[AM05] CdSnGe2As4 (I-4, No. 82): density of states within about 0.4 eV of the Fermi energy = 0.463 states/eV per atom